## ordered Ta<sub>0.25</sub>Nb<sub>0.75</sub>O<sub>2</sub> (Cmmm, #65), neutral missing O atom (site 1 of 3), relative to the pure elements, supercell of 24 atoms
r²SCAN results
ΔE<sub>f</sub>: 5.92 eV

## α-trisilicon tetranitride, neutral missing N atom (site 2 of 4), N-rich limit, 28-atom supercell
GGA-PBE results
remark: doubtful
ΔE<sub>f</sub>: 5.47 eV

## Mg14SnSb (Amm2), neutral Sn-on-Mg antisite (site 1 of 7), 32-atom cell, from the pure elements
MACE-MPA-0 (machine-learned potential) results
ΔE<sub>f</sub>: -0.39 eV

## Al<sub>2</sub>LaO<sub>6</sub>Y (R32, #155), neutral missing Al atom, relative to the pure elements, supercell of 40 atoms
GGA-PBEsol results
ΔE<sub>f</sub>: 12.28 eV

## BiLiO<sub>2</sub> (Pmm2, #25), neutral interstitial F atom, +4.5% biaxial strain in the (100) plane of the ordered structure, 32-atom supercell, referenced to the pure elements
SevenNet-l3i5+D3(BJ) (machine-learned potential) results
ΔE<sub>f</sub>: -3.76 eV

## MoNb<sub>2</sub>Si<sub>6</sub> (C222, #21), neutral missing Mo atom, relative to the pure elements, supercell of 36 atoms
GGA-PBEsol results
ΔE<sub>f</sub>: 3.64 eV

## Mg2GaVP4 (I-4), neutral Ga vacancy, 32-atom cell, from the pure elements
MACE-MPA-0 (machine-learned potential) results
ΔE<sub>f</sub>: 2.14 eV

## N<sub>3</sub>Ti<sub>2</sub>Zr (P-3m1, #164), neutral native N interstitial, relative to the pure elements, supercell of 24 atoms
SevenNet-0 (machine-learned potential) results
ΔE<sub>f</sub>: 2.54 eV

## IrPdPt<sub>2</sub>Si<sub>4</sub> (Pm, #6), neutral Ir-on-Pt antisite (next to 2 Pd, 2 Pt and 6 Si), relative to the pure elements, supercell of 32 atoms
GGA-PBE results
ΔE<sub>f</sub>: -0.12 eV

## CCr<sub>2</sub>NNb<sub>2</sub> (P2<sub>1</sub>/m, #11), neutral missing Cr atom (next to 1 C), relative to the pure elements, supercell of 24 atoms
MACE-MPA-0 (machine-learned potential) results
ΔE<sub>f</sub>: 2.90 eV

## antifluorite Mg2Ge (Fm-3m), neutral Ge-on-Mg antisite, 24-atom cell, Ge-rich
WC results
ΔE<sub>f</sub>: 0.71 eV

## C49 zirconium disilicide, neutral interstitial B atom, Si-rich limit, 30-atom supercell
PET-MAD-S 1.6 (machine-learned potential) results
ΔE<sub>f</sub>: 1.56 eV